| compound | space group | system | functional | remark | result |
|---|---|---|---|---|---|
| Sc₄AsTe₃ | I4/mmm, #139 | - | HSE06 | - | N(E) within ~0.2 eV of EF 0.390 states/eV per atom |
| Ca2SnS3O | Pmc21 | - | r2SCAN | - | calculated bandgap 0.83 eV |
| LaYAg₂ | Fm-3m, #225 | (110) facet, 10.4 Å film | SOGGA | doubtful: it includes the strain energy of another functional's geometry | E_surf 1.00 J m-2 |
| Ni₂AgAl₃ | P4/mmm, #123 | neutral N in an interstitial position, 24-atom cell, from the pure elements | HSE06 | doubtful: it includes the strain energy of another functional's geometry | formation energy 1.51 eV |
| Ti₁₂NiAl₃ | P4/mmm, #123 | - | HISS | - | N(E) within ~0.4 eV of EF 0.783 states/eV per atom |
| Ni₃Cu | Imm2, #44 | neutral vacancy on the Ni sublattice (next to 4 Cu and 8 Ni), 36-atom cell | PBEsol | - | average nearest-neighbor outward relaxation at the defect site -0.026 Å; greatest distance moved by any host atom 0.063 Å |
| Hg3SSe2 | Cm | Zn substituting for Hg (next to 1 S and 3 Se), 1 in 18 | LDA | doubtful: it includes the strain energy of another functional's geometry | substitutional energy -0.95 eV |
| HgP₂ | Cm, #8 | (11-20) facet, 6.7 Å film | MS-PBEl | doubtful: it includes the strain energy of another functional's geometry | E_surf 0.30 J m-2 |